cesium iron chromium fluoride (CsFeCrF6) (Imma) was studied in r²SCAN, where its net moment equals 0.00 μB/atom.
SiGe15 (P3m1) (+1% biaxial strain in the (0001) plane) was studied in SevenNet-l3i5 (machine-learned potential), where its volume equals 23.9 Å³/atom.
Within LDA, alpha-elemental bismuth (remark: doubtful) is found to have a density of states within about 0.4 eV of the Fermi level of 0.182 states/eV per atom.
In7P6As (Imm2) was studied in GGA-PBE, where its volume equals 26.8 Å³/atom.
Within LDA, ZnCdNi4O8 (F-43m) is found to have an energy of formation of -1.17 eV/atom.
Within r²SCAN, cubic FeVSb is found to have a calculated smallest direct gap of 1.236 eV.
Within GGA-PBEsol, barium strontium hafnium oxide (BaSrHf2O6) (P4/mmm) (shear strain of +3.6% between the [110] and [001] directions) (remark: doubtful) is found to have a hole mass (harmonic mean over directions) of 1.240 m_e.
indium gallium sulfide (InGaS2) (P-6m2) was studied in PBE+D3(BJ), where its bulk modulus equals 32 GPa.